Simulation summary

| compound | system | theory | remark | result |
|---|---|---|---|---|
| Pb-doped Sr5Ti4O13 (Ruddlesden-Popper phase, 4 Sr replaced per 2 formula units) | lowest arrangement found, stress-free, space group P-1 | r²SCAN+rVV10 | not checked against measurements | fractional contribution of oxygen to the valence band edge 0.76; fractional contribution of lead to the valence band edge 0.22; Ti character of the CBM 0.90; O character of the CBM 0.07 |
| lanthanum- and potassium-codoped perovskite CaTiO3, 1 La and 1 K for Ca per 8 formula units | lowest arrangement found, stress-free, space group R3 | r²SCAN+rVV10 | not checked against measurements | fractional contribution of oxygen to the valence band edge 0.97; Ti character of the CBM 0.91; O character of the CBM 0.07 |
| perovskite CaTiO3 with 6 Pb for Ca in 8 formula units | one quasi-random cell, stress-free, space group Pmm2 | r²SCAN+rVV10 | not checked against measurements; functionals give different forms of the perovskite cell | fractional contribution of oxygen to the valence band edge 0.64; fractional contribution of lead to the valence band edge 0.33; Ti character of the CBM 0.98 |
| perovskite SrZrO3:Y,F (1 Y_Zr + 1 F_O per 8 f.u.) | lowest arrangement found, stress-free, space group P1 | r²SCAN+rVV10 | not checked against measurements | fractional contribution of oxygen to the valence band edge 0.86; fractional contribution of yttrium to the valence band edge 0.10; Zr character of the CBM 0.87; Sr character of the CBM 0.07; O character of the CBM 0.06 |
| perovskite SrTiO3 with 4 Ba for Sr in 8 formula units | one quasi-random cell, (110) film at -2% biaxial strain, space group Ama2 | r²SCAN+rVV10 | not checked against measurements; for one orientation of the dopants | fractional contribution of oxygen to the valence band edge 0.99; Ti character of the CBM 0.93 |
| periodic anatase TiO2/ZrO2 (001) heterostructure | 5 and 1 cation planes in turn, stress-free, space group C2 | r²SCAN+rVV10 | not checked against measurements | fractional contribution of oxygen to the valence band edge 0.97; Ti character of the CBM 0.98 |